First-principles data

Calculations on S(ads) on the Mo (110) facet (1.8 S/nm², most stable site) with r2SCAN+rVV10 on rescaled rev-vdW-DF2 geometries (remark: the same calculation in rev-vdW-DF2 missed its lab check on pure metals) yield a ΔE_S = E(S*) − E(*) − [E(H2S, gas) − E(H2, gas)] of -3.24 eV.